Simulation summary

## 4H-SiC, Mo-for-Si substitution (MoSi), 4H, Si(k) site, charge state +1, 1 unpaired electron, free-carrier scattering neglected, defect concentration 1×10²⁰ cm⁻³
r2SCAN + T-matrix and Boltzmann transport results
remark: this method missed its lab check on dopants that give free carriers; leaves out scattering by the defect's spin or reorientation; rough, as its electronic state depends on the k-points
mean phonon-defect scattering rate τ⁻¹ at 2 THz from the mass perturbation VM alone: 0.50 ns⁻¹
mean phonon-defect scattering rate τ⁻¹ at 3 THz from the mass perturbation VM alone: 3.5 ns⁻¹
mean phonon-defect scattering rate τ⁻¹ at 4 THz from the mass perturbation VM alone: 19 ns⁻¹
mean phonon-defect scattering rate τ⁻¹ at 6 THz from the mass perturbation VM alone: 330 ns⁻¹
mean phonon-defect scattering rate τ⁻¹ at 8 THz from the mass perturbation VM alone: 92 ns⁻¹
mean phonon-defect scattering rate τ⁻¹ at 12 THz from the mass perturbation VM alone: 60 ns⁻¹

## ZnInGaO4 [R3m, no. 160], Ta-for-Ga substitution (TaGa), ordered model, q = +2, n_def = 1×10²⁰ cm⁻³, without phonon-carrier scattering
HSE06 (partly with r2SCAN force constants) + T-matrix and Boltzmann transport results
remark: the same calculation in r2SCAN missed its lab check on dopants that give free carriers; the real, disordered material conducts heat much less well
mean phonon-defect scattering rate τ⁻¹ at 1.5 THz from the mass perturbation VM alone: 1.8 ns⁻¹

## wurtzite BeO, B-for-O substitution (BO), net charge -3 per defect, number density 1 x 10^20/cm^3, scattering by free charge carriers excluded
HSE06 (partly with r2SCAN force constants) + T-matrix and Boltzmann transport results
remark: the same calculation in r2SCAN missed its lab check on dopants that give free carriers
mean phonon-defect scattering rate τ⁻¹ at 3 THz from the mass perturbation VM alone: 0.015 ns⁻¹
mean phonon-defect scattering rate τ⁻¹ at 4 THz from the mass perturbation VM alone: 0.047 ns⁻¹
mean phonon-defect scattering rate τ⁻¹ at 6 THz from the mass perturbation VM alone: 0.23 ns⁻¹
mean phonon-defect scattering rate τ⁻¹ at 8 THz from the mass perturbation VM alone: 0.77 ns⁻¹
mean phonon-defect scattering rate τ⁻¹ at 12 THz from the mass perturbation VM alone: 6.7 ns⁻¹
mean phonon-defect scattering rate τ⁻¹ at 16 THz from the mass perturbation VM alone: 11 ns⁻¹

## AlN, Si-for-N substitution (SiN), defect charge +1, spin moment 2 μB, concentration 1·10²⁰ cm⁻³, neglecting scattering by free electrons and holes
PBEsol (partly with r2SCAN force constants) + T-matrix and Boltzmann transport results
remark: the same calculation in r2SCAN missed its lab check on dopants that give free carriers; leaves out scattering by the defect's spin or reorientation; from a small supercell, whose images affect the defect strongly; sensitive to a small gap between the defect's levels
mean phonon-defect scattering rate τ⁻¹ at 2 THz from the mass perturbation VM alone: 0.037 ns⁻¹
mean phonon-defect scattering rate τ⁻¹ at 3 THz from the mass perturbation VM alone: 0.20 ns⁻¹
mean phonon-defect scattering rate τ⁻¹ at 4 THz from the mass perturbation VM alone: 0.71 ns⁻¹
mean phonon-defect scattering rate τ⁻¹ at 6 THz from the mass perturbation VM alone: 6.0 ns⁻¹
mean phonon-defect scattering rate τ⁻¹ at 8 THz from the mass perturbation VM alone: 12 ns⁻¹
mean phonon-defect scattering rate τ⁻¹ at 12 THz from the mass perturbation VM alone: 8.8 ns⁻¹